[HSE06] (100)-oriented Al2BAs3 surface (space group Imm2), 11.2 Å thick layer: ionization potential = 5.61 eV
[HISS] (100)-oriented TiRh2Al surface (space group I4/mmm), 8.2 Å thick layer: computed band gap = 0.00 eV
[r2SCAN] (110)-oriented AgCu surface (space group P4/mmm), 8.2 Å thick layer: work function = 4.36 eV
[r2SCAN] Ba2Ag4Ga3Al (space group C222), neutral Al-on-Ag antisite (site 1 of 3), 30-atom cell, from the pure elements: formation energy = -0.54 eV
[r2SCAN+D4] (10-10)-oriented CaAgBi surface (space group P6_3mc), 4.2 Å thick layer: ionization potential = 4.17 eV
[MS1] (100)-oriented AuIn6Bi2 surface (space group P2/m), 13.4 Å thick layer: work function = 4.09 eV
[HSE06] In5AlP6 (space group Pmm2), magnesium-for-indium substitution (Mg_In) (site 2 of 3), site fraction 1/10: computed widest gap near the Fermi level = 1.693 eV, computed gap between filled and empty levels = 0.000 eV
[rMS-RPBEl] HfTi2MoN4 (space group P-3m1), neutral hafnium-on-titanium antisite defect (Hf_Ti), supercell size: 32 atoms: density of states within about 0.4 eV of the Fermi level = 0.440 states/eV per atom